formula  space group  system  functional  remark  result
molybdenum phosphide  P-6m2, hexagonal  Be_P defect  DFT (r2SCAN)  not checked against measurements  heat of solution of beryllium (references: bulk Be and bulk P) 1.68 eV
subsurface interstitial F under the Mo(111) surface  -  the most weakly bound atom of an adsorbed layer of 9.7 F atoms/nm² (5 per cell), with the others left on the surface, most stable site up to 2.15 Å deep  rev-vdW-DF2  metastable, as a structure with another adatom moved lies lower  maximum displacement of a substrate atom due to all F atoms in the supercell 0.74 Å; E_strain of the host lattice (whole cell, due to all F atoms) 2.66 eV
extra Ta atom in organosilicate glass (SiCOH) with CH2 as a quarter of its bridges  -  q = 0 e, averaged over the simulation cells  r²SCAN+rVV10 on r²SCAN geometries  not checked against measurements; the glass is a bond-switching model; a lower path may be missing  activation barrier for moving 10 Å from the ground-state site 3.41 eV
hydroxylated (0001) slab of hexagonal La2O3 bearing 10.0 OH per square nanometer of surface  -  reaction O-Zr(C5H5)(NMe2)2* + H2O → O-Zr(C5H5)(NMe2)(OH)* + HNMe2 (co-reactant's ligand exchange; following O-H* + ZrCp(NMe2)3 → O-Zr(C5H5)(NMe2)2* + HNMe2; the grafted Zr is bonded to one O and one OH of the surface), slab model with a 1.20 nm² lateral cell  r²SCAN+rVV10  -  q_Bader of the reacting Zr atom at the TS 2.45 e; q_Bader of the reacting N atom at the TS -1.20 e; q_Bader of the reacting O atom at the TS -1.24 e; q_Bader of the reacting H atom at the TS 0.55 e